## YZnAsO [P4/nmm], As vacancy, in the growth that favours it most
r2SCAN with HSE06 band edges results
remark: further charges may be stable
formation energy in the +1 charge state with the Fermi level at the valence band maximum: 0.42 eV
formation energy in the 0 charge state with the Fermi level at the valence band maximum: 1.56 eV
formation energy in the -1 charge state with the Fermi level at the valence band maximum: 2.62 eV
formation energy in the -2 charge state with the Fermi level at the valence band maximum: 3.90 eV
formation energy in the -3 charge state with the Fermi level at the valence band maximum: 5.30 eV

## orthorhombic ZnBa₂Sb₂ [Ibam, no. 72], Sb_{Zn}, optimal growth conditions for forming the defect
r2SCAN+rVV10 with HSE06 band edges results
remark: further charges may be stable
formation energy in the +1 charge state with the Fermi level at the valence band maximum: 1.33 eV
formation energy in the 0 charge state with the Fermi level at the valence band maximum: 1.62 eV
formation energy in the -1 charge state with the Fermi level at the valence band maximum: 1.81 eV
formation energy in the -2 charge state with the Fermi level at the valence band maximum: 2.78 eV
formation energy in the -3 charge state with the Fermi level at the valence band maximum: 3.98 eV

## tetragonal Sr₄As₂O [I4/mmm, no. 139], N_{O}, optimal growth conditions for forming the defect
r2SCAN+rVV10 with HSE06 band edges results
remark: further charges may be stable
formation energy in the 0 charge state with the Fermi level at the valence band maximum: 0.77 eV
formation energy in the -1 charge state with the Fermi level at the valence band maximum: 1.21 eV

## orthorhombic CuMgP [Pnma, no. 62], Vac_{P}, optimal growth conditions for forming the defect
r2SCAN with HSE06 band edges results
formation energy in the +1 charge state with the Fermi level at the valence band maximum: 2.06 eV
formation energy in the 0 charge state with the Fermi level at the valence band maximum: 2.52 eV